First-principles data

With r²SCAN+rVV10+SOC, we obtain for CdMg3 in Pm-3m an enthalpy of formation of -0.05 eV per atom. As measured, CdMg3 (D019, P63/mmc) has a formation enthalpy of -22 kJ/mol.